First-principles data

| Formula | Case | Method | Remark | Reactive adsorption energy from the gas (negative if exothermic) [eV] |
|---|---|---|---|---|
| CoCp(CO)2 adsorbed on dried amorphous SiO2, with strained, exposed Si and 1.4 free OH per nm² | coverage 0.69 per nm², reacted: its Co on 1 Si, 1 of its C on 1 O, inserted into a surface bond, and in the surface 1 Si-O bond opened | r²SCAN+rVV10 | this method missed its lab check; one small patch, and a learned potential made the glass; the surface is metastable, as it has a lower form; other products may be lower | -1.30 |
| SiMe3(OH) adsorbed on bare Si(100), with buckled dimers (p(2×2)) | coverage 0.85 per nm², reacted: split into SiC3H9 (on Si) and OH (on Si), 1 Si-O bond opened | RPBE-D3//r²SCAN+rVV10 | the same calculation in r2SCAN+rVV10 missed its lab check; other products may be lower | -1.97 |